Computed values

compound; space group; case; theory; calculated minimum vertical band gap [eV]
YLuAl2O6; No. 148; lattice fixed to that of YScAl2O6; HSE06; 6.488